Simulation summary

| Crystal | Symmetry | Theory | Calculated band gap [eV] |
|---|---|---|---|
| WTiCN | P-3m1 | GGA-PBE | 0.00 |